Computed values

the reaction Mo(acac)3* → Mo(acac)2* + acac* on Mo(110) precovered with 3.4 C2H5 per nm², 1.75 nm² cell, acac: acetylacetonate; optB88-vdW//rev-vdW-DF2 (remark: the same calculation in rev-vdW-DF2 missed its lab check on clean surfaces' barriers; it binds differently on the clean surface); transition-state destabilization relative to the clean surface, both energies referenced to the gas (positive = less stable) 1.74 eV
the reaction RhF6* → RhF5* + F* on Rh(111) precovered with 23.8 B per nm², 1.01 nm² cell; rev-vdW-DF2 (remark: this method missed its lab check on clean surfaces' barriers; the layer has a lower arrangement that the search missed; the surface itself rearranges; counts from the reactant's rearranged layer; it binds differently on the clean surface); transition-state destabilization relative to the clean surface, both energies referenced to the gas (positive = less stable) -3.46 eV
reaction CH3OH* → CH3* + OH* on Ru(0001) precovered with 1.3 hfac per nm², 1.59 nm² cell, hfac: hexafluoroacetylacetonate; optB88-vdW//rev-vdW-DF2 (remark: the same calculation in rev-vdW-DF2 missed its lab check on clean surfaces' barriers; the barrier may be too high, as the path starts above the reactants' lowest state; the clean surface's cell may differ in width); transition-state destabilization relative to the clean surface, both energies referenced to the gas (positive = less stable) -0.10 eV
the reaction CH3OH* → CH2OH* + H* on Ir(111) precovered with 2.9 CH2CHCH2 per nm², 1.03 nm² cell; rev-vdW-DF2 (remark: this method missed its lab check on clean surfaces' barriers; it binds differently on the clean surface); transition-state destabilization relative to the clean surface, both energies referenced to the gas (positive = less stable) 0.29 eV